According to HSE, the (110) surface of FePt4 in I4/m (4.3 Å film) has a calculated band gap of 0.00 eV.